Computed values

cubic BaTiO3 (Pm-3m), -3.6% uniaxial strain along [110], other dimensions held / DFT (PBEsol) / calculated Eg (direct) 1.696 eV; vs observed: unstrained BaTiO3 (Pm-3m): band gap = 3.41 eV (thermal gap from high-temperature equilibrium conductivity (above 600 C), conductivity minimum vs PO2)
gallium niobate (GaNbO₄) (C2/m, #12) / SCAN / calculated bandgap 4.14 eV
tungsten niobium sulfide (W₃NbS₈) (P-6m2, #187), +1.5% biaxial strain parallel to (0001) / LDA+SOC / calculated bandgap 0.00 eV
HfTiS2Se2, sheet, +1.6% biaxial strain in its plane / HSE03 / calculated Eg (direct) 0.902 eV